Within BEEF-vdW on rev-vdW-DF2 geometries, an ordered monolayer of the thiol C6H6S (R-SH → RS* + ½ H2, R = phenyl) on pristine Cu(110) (4.46 molecules per nm², 2 per cell) (remark: not checked against measurements; without the metal adatoms that real thiolates bind; a thicker slab binds a little more weakly) is found to have a grafting energy per molecule from the vapour onto the ungrafted surface (favourable when negative) of -1.28 eV.
Cu on Ge's site in diamond-cubic Ge (space group Fd-3m) (at the measured lattice, charge 0, spin 1/2, about Cs symmetry, nucleus: Cu with 4 Ge at 2.30 to 2.38 Å, part of the defect and with the most spin) was studied in HSE06 hybrid DFT (remark: transition-metal guests' couplings missed their lab check; probably depends on the cell's size; sensitive to the k-mesh; much of the isotropic part may be the PAW potential's error; rough, as it's sensitive to the k-mesh; the orbital term is left out, and may be large), where its Fermi contact contribution to the ⁶³Cu hyperfine coupling equals -39.0 MHz.
Within PBEsol on HSE06 geometries, the (W_Hf + C_O) complex in monoclinic HfO2 (charge -1, spin 1/2, on the O site with 4 Hf at a mean 2.20 Å, about C1 symmetry, nucleus: O with 1 W at 2.14 Å and 3 Hf at 2.15 to 2.29 Å, 2.14 Å from the atom with the most spin) is found to have an a_iso(¹⁷O) of -4.53 MHz, a ¹⁷O dipolar hyperfine coupling T (A∥ = a_iso + 2T) of -3.49 MHz, a ¹⁷O C_Q of -1.53 MHz and a N↑ − N↓ in the atom's Voronoi cell of 0.031 electrons.
Within r2SCAN+rVV10, the reaction O-H* + SiCl4 → O-SiCl3* + HCl (first ligand exchange) on hydroxylated wurtzite ZnO(10-10), with 3.0 terminal OH, 3.0 bridging OH and 3.0 H2O per nm² (1.34 nm² cell) (remark: not checked against measurements) is found to have an energy of adsorption before reaction, with negative values for bound states of -0.76 eV, an energy of reaction from isolated reactants to isolated products, at the best site identified of -0.78 eV and a reaction energy to the adsorbed product state, referenced to the separated reactants, before desorption of -0.19 eV.
An O atom (bonded to 3 In and 1 Ga; 3.21 Å from the defect) at an O vacancy (charge 0; the missing O was bonded to 3 In; nearest metals In at 1.6 Å, In at 1.9 Å, In at 2.3 Å, In at 3.3 Å and In at 3.5 Å) in amorphous ternary oxide containing indium and gallium in a mole ratio of 2 to 1 was studied in r2SCAN meta-GGA (remark: not checked against measurements; a learned potential made the glass; with the core hole its sign may differ), where its O 1s BE shift (initial state only) vs. mean O BE of the defect-free film equals 0.70 eV and its defect-induced initial-state shift in the O 1s binding energy of the same atom equals 0.11 eV.
Within rev-vdW-DF2, diffusion of subsurface O toward the Ni/Si-terminated NiSi(010) surface (axes b < a < c, the most weakly bound atom of an adsorbed layer of 10.4 O atoms/nm² (6 per cell), with the others left on the surface, from its most stable site up to 2.15 Å deep to that on the surface) (remark: not checked against measurements; a whole plane shifted sideways, so it may depend on the slab's size; metastable, as a structure with another adatom moved lies lower) is found to have an effective barrier for the overall process, ZPE not included of 1.10 eV, a zero-point energy correction to the barrier of -0.03 eV and an attempt frequency at 300 °C of 7.6e+12 s⁻¹.
the reaction HfH(cyclo[CCHCHCHCH])Cl* → HfHCl* + cyclo[CCHCHCHCH]* on Hf/N-terminated HfN(100) was studied in r2SCAN+rVV10//rev-vdW-DF2 (remark: the same calculation in rev-vdW-DF2 missed its lab check; DFT didn't follow the whole path), where its activation barrier relative to the adsorbed reactant equals 2.07 eV.
The reaction HBr(g) → Br(surface) + 1/2 H2(g) on Br-adsorbed Ag(111) (θ = 10.4 Br/nm², initially adsorbate-free surface) (0.86 nm² cell) was studied in r2SCAN+rVV10 (remark: this method missed its lab check; a rebuilt layer, which a real surface needn't reach), where its mean energy of reaction for building up this coverage from zero equals -0.91 eV.
Within LAK with a full core hole on r2SCAN geometries, an O atom (neighbours Zn at 1.97 Å (which has 4 O), Zn at 1.97 Å (4 O), In at 2.20 Å (6 O), In at 2.37 Å (6 O)) in amorphous In-Ga-Zn-O (In:Ga:Zn = 1:3:6) (defect-free, quenched sample 6, 1 eV broadening, energy scale calibrated to ZnO's measured peak) (remark: not checked against measurements; a learned potential made the glass) is found to have a peak absorption cross section at the oxygen K edge (1st peak out of 2) of 1.30 Mb and a X-ray absorption cross-section σ at the 2nd of 2 O K-edge peaks of 0.74 Mb.
Within scalar-relativistic CCSD(T), an isolated V⁰–Ru⁰ atom pair (lowest electronic state found, head-on collision, by centre-of-mass energy) (remark: not checked against measurements; less sure, as one determinant describes the pair poorly) is found to have a distance of closest approach at 10 eV of 1.346 Å.
Within r2SCAN meta-GGA, interstitial Si near the interface of SiO2 on Si(001) (model 3) (0.2 Å into the amorphous SiO2 from interface 1, bonded to 2 O + 2 Si at charge +2, bonded to 1 O + 2 Si at charge 0) (remark: one site in one model; one charge is only metastable; the defect moves or rebonds away from this site; its depth differs with its charge; the same calculation in HSE06 missed its lab check) is found to have a +2/+1 trap level above the silicon valence band edge of -0.87 eV and a +1/0 trap level above the silicon valence band edge of -0.07 eV.
The Sn_Zr defect in monoclinic ZrO2 (net spin 1 μB at charge +1 and 0 μB at charge 0) was studied in HSE06 hybrid DFT (remark: the host itself traps this carrier about as well), where its (+1/0) charge transition level above the VBM equals 0.28 eV and its (+1/0) charge transition level below the CBM equals 5.01 eV.
O_i point defect near the interface of a-HfO2 on a-InGaZnO4 (3.8 Å into the amorphous HfO2 from interface 1, bonded to 3 Hf at charge +2, bonded to 1 Ga + 2 Hf + 1 In at charge -2) was studied in HSE06 hybrid DFT (remark: one site in one model; the defect moves or rebonds away from this site), where its net spin polarization N↑ − N↓ in charge state -1 equals 1 Bohr magnetons, its shortest bond length of the O atom, to Hf, charge state -1 equals 2.068 Å, its net atomic charge on the O atom from IAO population analysis, charge state -1 equals -0.81 e and its largest Hirshfeld atomic magnetic moment, on O, in charge state -1 equals 0.50 Bohr magnetons.
A Si atom (bonded to 4 O at 1.57 to 1.73 Å; 2.1 Å from the defect's centre; 1.6 Å into the amorphous SiO2 from the interface) at an O vacancy (charge +2; 3.1 Å into the amorphous SiO2 from the interface) in a stack of bilayer of a-Hf0.5Zr0.5O2 on top of a-SiO2 was studied in HSE06 hybrid DFT (remark: one small model of the interface; includes a wider rearrangement of the stack), where its ground-state intrinsic atomic orbital charge q_IAO of Si equals 1.79 e.
An H atom (of a hydroxyl; nearest O at 0.988 and 1.80 Å; its O has Zn at 2.14 Å (which has 4 O), In at 2.24 Å (6 O), In at 2.38 Å (6 O)) at interstitial H (charge -1; as a hydroxyl; nearest metals In at 2.6 Å, In at 2.6 Å, In at 2.8 Å, In at 2.9 Å and Zn at 2.9 Å) in amorphous In-Ga-Zn oxide (In:Ga:Zn = 10:1:1) was studied in r2SCAN meta-GGA (remark: such values missed their lab check, which had only other elements; a learned potential made the glass; metals trap two of the electrons, and in HSE06 such forms are almost never as stable as charge +1; includes a lasting rearrangement of the glass), where its quadrupolar coupling C_Q(²H) equals 0.223 MHz and its electric field gradient asymmetry parameter equals 0.05.
An In atom (neighbours O at 2.10, 2.16, 2.19, 2.20 and 2.23 Å; nearest metal Zn at 2.95 Å; 2.63 Å from the defect) at an O vacancy with one H 3.9 Å away (charge 0; as H on metal; the missing O was bonded to 1 In and 3 Zn; the metals nearest to the vacant site are In at 1.9 Å, Zn at 1.9 Å, In at 2.4 Å, In at 2.6 Å and Zn at 3.2 Å) in amorphous ternary oxide containing indium and zinc in a mole ratio of 1 to 2 was studied in HSE06 on r2SCAN geometries (remark: a learned potential made the glass; it may ionize in a larger cell; this form is never the stable one in HSE06), where its integrated s spin density within the atom's PAW sphere equals 0.002 electrons, its spin-up minus spin-down p occupancy of the atom's PAW sphere equals 0.001 electrons and its d contribution to the atomic spin moment inside the PAW sphere equals 0.001 electrons.